Calculated properties

Compound	System	Method	Remark	Transition-state energy (relative to the separated reactants) [eV]
amorphous SiO₂ with 4.1×10¹⁴ OH/cm²	reaction O-H* + Al(iBu)3 → O-Al(iBu)2* + isobutane (Al(iBu)3 = triisobutylaluminium), 1.45 nm² supercell	rev-vdW-DF2//r2SCAN+rVV10	r2SCAN+rVV10 missed its lab check on barriers; one patch of a glass that a learned potential made; the reference surface relaxed to a lower form; the slab has a lower form	-0.93